{"formula": "gas-phase reaction CH3CH2NHCH3 → CH3CH2NH + CH3", "xc": "a collision-limit estimate on CCSD(T)//PBE0-D3(BJ) with Lindemann falloff", "remark": "not checked against measurements", "log10 of an upper bound on the rate constant in s⁻¹ (300 °C, in 100 Pa of N2)": -12.0}
{"formula": "gas-phase reaction SiCl3OCH(CH3)2 → SiCl3OC(CH3)2 + H", "xc": "a collision-limit estimate on ωB97M-V//PBE0-D3(BJ) with Lindemann falloff", "remark": "not checked against measurements", "log10 of an upper bound on the rate constant in s⁻¹ (300 °C, in 100 Pa of N2)": -19.2}
{"formula": "the gas-phase reaction Ru(CH3)Cp(CO)2 → RuCp(CO)2 + CH3", "xc": "a collision-limit estimate on PBE0-D3(BJ) with Lindemann falloff", "remark": "not checked against measurements", "log10 of an upper bound on the rate constant in s⁻¹ (300 °C, in 100 Pa of N2)": -1.9}
{"formula": "gas-phase reaction Rh(EtCp)(chd) → Rh(EtCp) + chd", "case": "chd: 1,3-cyclohexadiene", "xc": "a collision-limit estimate on ωB97M-V//PBE0-D3(BJ) with Lindemann falloff", "remark": "not checked against measurements; unsure, as CCSD(T) disagrees; the products need a change of spin", "log10 of an upper bound on the rate constant in s⁻¹ (300 °C, in 100 Pa of N2)": -7.1}
{"formula": "gas-phase reaction Si2Cl6 → SiCl2SiCl3 + Cl", "xc": "a collision-limit estimate on CCSD(T)//PBE0-D3(BJ) with Lindemann falloff", "remark": "not checked against measurements", "log10 of an upper bound on the rate constant in s⁻¹ (300 °C, in 100 Pa of N2)": -22.4}
{"formula": "gas-phase reaction Al(N(CH3)2)(CH3)2 → Al(N(CH3)2)(CH3) + CH3", "xc": "a collision-limit estimate on ωB97M(2)//PBE0-D3(BJ) with Lindemann falloff", "remark": "not checked against measurements", "log10 of an upper bound on the rate constant in s⁻¹ (300 °C, in 100 Pa of N2)": -14.0}
{"formula": "gas-phase reaction Al(CH3CH(CH2)CH3)2(CH2CHCH2) → Al(CH3CH(CH2)CH3)(CH2CHCH2) + CH3CH(CH2)CH3", "xc": "a collision-limit estimate on ωB97M-V//PBE0-D3(BJ) with Lindemann falloff", "remark": "not checked against measurements", "log10 of an upper bound on the rate constant in s⁻¹ (300 °C, in 100 Pa of N2)": -9.0}
{"formula": "the gas-phase reaction CH3C(CH2)OH → CH2C(CH2)OH + H", "xc": "a collision-limit estimate on PBE0-D3(BJ) with Lindemann falloff", "remark": "not checked against measurements", "log10 of an upper bound on the rate constant in s⁻¹ (300 °C, in 100 Pa of N2)": -16.1}